Calculated properties

compound; space group; case; functional; remark; result
the reaction SiH* → H* + Si* on Ir(211); -; -; rev-vdW-DF2; this method missed its lab check; activation barrier from the adsorbed reactant 0.26 eV
amorphous Ga2O3; -; "Ga atom (with a share of the trapped electrons; neighbours O at 1.86, 1.92 and 1.96 Å; nearest metal Ga at 2.49 Å; 1.59 Å from the defect) at an O vacancy (charge 0; the missing O was bonded to 3 Ga; nearest metals Ga at 1.6 Å, Ga at 1.6 Å, Ga at 1.9 Å, Ga at 3.4 Å and Ga at 3.5 Å)"; r2SCAN ΔSCF; "not checked against measurements; a learned potential made the glass"; core-level Ga 2p binding-energy shift (relative to its element's mean in the defect-free film) 0.03 eV
gas-phase dissociative ionization e⁻ + AlMe2(OH) → AlMe(OH)⁺ + CH3 + 2 e⁻; -; -; r2SCAN-D4//ωB97X-D3(BJ); not checked against measurements; thermochemical threshold energy at 0 K 9.97 eV
wurtzite GaN with Y on 16.7% of the cation sites; -; (0001) film at -3% biaxial strain, one quasi-random Ga40Y8N48 cell; HSE06 on r2SCAN+rVV10 geometries; this method missed its lab check; theoretical band gap (counting any defect levels) 3.27 eV
two-atom system of uncharged O and Ba in free space; -; lowest electronic state found, spin-unrestricted; scalar-relativistic LDA; unlike r2SCAN's; "net number of unpaired spins (0.25 Å apart) 2; net number of unpaired spins (0.5 Å apart) 0.00"
RuAl; #221; He trapped at a vacancy of Al; r2SCAN; "not checked against measurements; the lone vacancy reconstructs, with one Ru atom moved from its own site to a site of Al"; "log10 of the vacancies per host atom needed to trap half of the He (100 °C) -40.4; log10 of the vacancies per host atom needed to trap half of the He (400 °C) -22.4; log10 of the vacancies per host atom needed to trap half of the He (800 °C) -14.0"
gaseous TiF2(NMe2)2; -; name: bis(dimethylamido)difluorotitanium; ωB97X-D3(BJ); -; "Hirshfeld charge on the Ti atom 0.60 e; Hirshfeld charge on each F atom -0.27 e; least positive Hirshfeld charge on one dimethylamido ligand -0.05 e; most positive Hirshfeld charge on one dimethylamido ligand -0.01 e"
a-Si3N4; -; reaction Si-N + HCl → Si-Cl + H-N of one molecule with one Si-N bond, at one 1.65 Å bond picked as typical, with the attacked Si bonded to 4 N, and the leaving N to 2 Si at an angle of 129° to the bond; PBE0-D3(BJ) on r2SCAN+rVV10 geometries; "a learned potential made the glass; the molecule splits at another bond first; the attacked bond doesn't fully break"; theoretical gap of the cell at Γ (in the product) 5.11 eV